Simulation summary

GGA-PBEsol run on K₄Cs₂I₅Br (#38) finished: hole mass (harmonic mean over directions) = 1.046 m_e
GGA-PBEsol run on YFe2Ge2 (I4/mmm) (remark: doubtful) finished: magnetocrystalline anisotropy (positive for an easy axis) = -0.061 meV/atom, magnetocrystalline anisotropy per volume (positive for an easy axis) = -0.633 MJ/m³
GGA-PBEsol run on SrPt2P2 (I4/mmm) finished: density of states within about 0.2 eV of the Fermi level = 0.383 states/eV per atom
PET-OMat-S (machine-learned potential) run on Nb3Mn2Ag (P4/mmm) finished: volume = 16 Å³ per atom
r2SCAN-L run on Sn₄CuLiNbHf (#25) (remark: doubtful: it includes the strain energy of another functional's geometry) finished: formation energy = -0.1 eV per atom
r2SCAN+rVV10 run on AuAlOSe (P4/nmm) finished: volume = 16 Å³ per atom
r2SCAN+D3(BJ) run on B₄NP₂As (#25), pressurized to 2 GPa finished: longest distance from P to its first shell of neighbours = 2.008 Å, change in volume = -6.317 %
OFR2 run on C₄F₆ (#166) (remark: doubtful: it includes the strain energy of another functional's geometry) finished: formation energy = -1.0 eV per atom